Computed values

Compound & System & Functional & Remark & Result \\
\hline
amorphous In-Ga-Zn-O (In:Ga:Zn = 2:3:1) & O atom (bonded to 2 In and 1 Ga; 2.85 Å from the defect) at an O vacancy (charge +2; the missing O was bonded to 2 In, 1 Ga and 1 Zn; nearest metals In at 2.3 Å, Zn at 2.3 Å, In at 2.9 Å, Ga at 2.9 Å and Ga at 3.4 Å) & LAK on r²SCAN geometries & such values missed their lab check; a learned potential made the glass & ¹⁷O QCC (C_Q) 4.64 MHz \\
amorphous In-Ga-O with In:Ga = 1:5 & O atom (bonded to 1 In and 2 Ga; 2.98 Å from the defect) at interstitial H (charge +1; as a hydroxyl; nearest metals Ga at 2.4 Å, Ga at 2.5 Å, Ga at 2.9 Å, In at 3.0 Å and Ga at 3.1 Å) & LAK on r²SCAN geometries & such values missed their lab check; a learned potential made the glass; includes a lasting rearrangement of the glass & ¹⁷O QCC (C_Q) 4.36 MHz \\
amorphous Ga-Zn-O with Ga:Zn = 1:1 & O atom (bonded to 2 Ga and 1 Zn; 2.69 Å from the defect) at an O vacancy (charge +2; the missing O was bonded to 2 Ga and 1 Zn; nearest metals Ga at 1.9 Å, Zn at 2.0 Å, Ga at 2.7 Å, Ga at 3.3 Å and Zn at 3.4 Å) & LAK on r²SCAN geometries & such values missed their lab check; a learned potential made the glass & ¹⁷O QCC (C_Q) -5.14 MHz \\
amorphous In-Ga-O with In:Ga = 1:2 & O atom (bonded to 3 Ga; 1.90 Å from the defect) at an O vacancy holding one H (charge -1; as H on metal; the missing O was bonded to 1 In and 3 Ga; nearest metals Ga at 1.7 Å, Ga at 1.9 Å, Ga at 2.2 Å, In at 2.5 Å and Ga at 3.4 Å) & r2SCAN meta-GGA & such values missed their lab check; a learned potential made the glass; it may ionize in a larger cell; metals trap two of the electrons, and in HSE06 such forms are almost never as stable as charge +1 & ¹⁷O QCC (C_Q) 5.57 MHz; quadrupole asymmetry parameter η 0.37 \\
amorphous In-Ga oxide (In:Ga = 1:1) & O atom (bonded to 2 In and 1 Ga; 3.16 Å from the defect) at an O vacancy (charge +2; the missing O was bonded to 4 In; nearest metals In at 2.1 Å, In at 2.2 Å, In at 2.2 Å, In at 2.2 Å and Ga at 3.4 Å) & HSE06 on r²SCAN geometries & such values missed their lab check; a learned potential made the glass & ¹⁷O QCC (C_Q) 5.55 MHz \\
amorphous In-Zn-O with In:Zn = 2:1 & O atom (bonded to 3 In and 1 Zn; 3.80 Å from the defect) at an O vacancy with one H 2.5 Å away (charge -1; as H on metal; the missing O was bonded to 4 In; the metals nearest to the vacant site are In at 1.6 Å, In at 1.9 Å, In at 2.4 Å, In at 2.6 Å and Zn at 3.6 Å) & HSE06 on r²SCAN geometries & such values missed their lab check; a learned potential made the glass; it may ionize in a larger cell; metals trap two of the electrons, and in HSE06 such forms are almost never as stable as charge +1; the sign means little, as η is near 1 & ¹⁷O QCC (C_Q) 2.79 MHz \\
amorphous In-Ga-O with In:Ga = 2:1 & O atom (bonded to 3 In at 2.00 to 2.04 Å), pristine structure from quench run 8 & r2SCAN meta-GGA & such values missed their lab check; a learned potential made the glass & ¹⁷O QCC (C_Q) 5.11 MHz; quadrupole asymmetry parameter η 0.18 \\
amorphous In-Ga-Zn-O (In:Ga:Zn = 1:1:2) & O atom (bonded to 2 In and 1 Ga; 3.68 Å from the defect) at interstitial H (charge +1; as a hydroxyl; nearest metals In at 2.7 Å, In at 2.8 Å, Zn at 2.9 Å, Zn at 2.9 Å and Ga at 3.1 Å) & r2SCAN meta-GGA & such values missed their lab check; a learned potential made the glass & ¹⁷O QCC (C_Q) 5.17 MHz; quadrupole asymmetry parameter η 0.40 \\
amorphous In-Ga-Zn-O (In:Ga:Zn = 2:1:3) & O atom (bonded to 1 In and 2 Zn; 2.74 Å from the defect) at interstitial H (charge +1; as a hydroxyl; nearest metals Zn at 2.4 Å, Zn at 2.5 Å, Zn at 2.6 Å, Ga at 2.9 Å and Zn at 3.2 Å) & LAK on r²SCAN geometries & such values missed their lab check; a learned potential made the glass; includes a lasting rearrangement of the glass & ¹⁷O QCC (C_Q) 3.28 MHz \\
amorphous In-Ga-Zn oxide (In:Ga:Zn = 1:4:1) & O atom (bonded to 2 Ga and 1 Zn; 3.02 Å from the defect) at an O vacancy holding one H (charge +1; as H on metal; the missing O was bonded to 1 In and 2 Ga; nearest metals Ga at 2.1 Å, In at 2.5 Å, Ga at 2.6 Å, Ga at 3.2 Å and Ga at 3.4 Å) & LAK on r²SCAN geometries & such values missed their lab check; a learned potential made the glass & ¹⁷O QCC (C_Q) 4.50 MHz \\
amorphous In-Ga-Zn-O (In:Ga:Zn = 3:2:1) & O atom (bonded to 1 Ga and 2 Zn; 3.75 Å from the defect) at an O vacancy holding two H (charge +2; as one H on metal and a hydroxyl; the missing O was bonded to 3 In and 1 Ga; nearest metals In at 2.1 Å, In at 2.2 Å, Ga at 2.4 Å, In at 2.4 Å and Ga at 3.7 Å) & r2SCAN meta-GGA & such values missed their lab check; a learned potential made the glass & ¹⁷O QCC (C_Q) 5.44 MHz; quadrupole asymmetry parameter η 0.23 \\
amorphous In-Ga-Zn-O (In:Ga:Zn = 1:3:6) & O atom (bonded to 2 Ga and 2 Zn; 2.84 Å from the defect) at interstitial H (charge -1; as a hydroxyl; nearest metals Zn at 2.4 Å, Ga at 2.4 Å, Ga at 2.6 Å, Ga at 2.8 Å and Zn at 3.1 Å) & LAK on r²SCAN geometries & such values missed their lab check; a learned potential made the glass; metals trap two of the electrons, and in HSE06 such forms are almost never as stable as charge +1 & ¹⁷O QCC (C_Q) -1.86 MHz \\
amorphous In-Ga-O with In:Ga = 3:1 & O atom (bonded to 3 Ga; 3.08 Å from the defect) at an O vacancy (charge 0; the missing O was bonded to 3 In and 1 Ga; nearest metals In at 1.7 Å, In at 2.0 Å, Ga at 2.4 Å, In at 2.7 Å and In at 3.6 Å) & LAK on r²SCAN geometries & such values missed their lab check; a learned potential made the glass & ¹⁷O QCC (C_Q) 4.60 MHz \\
amorphous InGaZnO4 & O atom (bonded to 1 Ga and 3 Zn; 2.44 Å from the defect) at an O vacancy with one H 3.5 Å away (charge -1; as H on metal; the missing O was bonded to 3 In and 1 Zn; the metals nearest to the vacant site are Zn at 1.5 Å, Zn at 1.7 Å, Zn at 1.8 Å, Zn at 2.4 Å and Zn at 3.2 Å) & LAK on r²SCAN geometries & such values missed their lab check; a learned potential made the glass; metals trap two of the electrons, and in HSE06 such forms are almost never as stable as charge +1; includes a lasting rearrangement of the glass & ¹⁷O QCC (C_Q) 3.23 MHz \\
amorphous Ga-Zn-O with Ga:Zn = 2:1 & O atom (neighbours Zn at 1.86 Å (which has 3 O), Ga at 1.90 Å (4 O), Ga at 1.90 Å (4 O); 3.92 Å from the defect) at an O vacancy (charge +2; the missing O was bonded to 2 Ga and 1 Zn; nearest metals Ga at 2.0 Å, Ga at 2.3 Å, Zn at 2.5 Å, Ga at 3.1 Å and Ga at 3.4 Å) & r2SCAN meta-GGA & such values missed their lab check; a learned potential made the glass; includes a lasting rearrangement of the glass & ¹⁷O QCC (C_Q) 4.92 MHz; quadrupole asymmetry parameter η 0.36 \\
amorphous Ga-Zn-O with Ga:Zn = 5:1 & O atom (bonded to 3 Ga; 3.47 Å from the defect) at interstitial H (charge -1; as a hydroxyl; nearest metals Ga at 2.3 Å, Ga at 2.5 Å, Ga at 2.6 Å, Zn at 2.7 Å and Ga at 2.9 Å) & r2SCAN meta-GGA & such values missed their lab check; a learned potential made the glass; metals trap two of the electrons & ¹⁷O QCC (C_Q) 5.15 MHz; quadrupole asymmetry parameter η 0.44 \\
amorphous In2O3 & O atom (bonded to 4 In; 3.07 Å from the defect) at an O vacancy (charge +2; the missing O was bonded to 4 In; nearest metals In at 2.1 Å, In at 2.1 Å, In at 2.6 Å, In at 3.0 Å and In at 3.5 Å) & LAK on r²SCAN geometries & such values missed their lab check; a learned potential made the glass & ¹⁷O QCC (C_Q) 1.75 MHz \\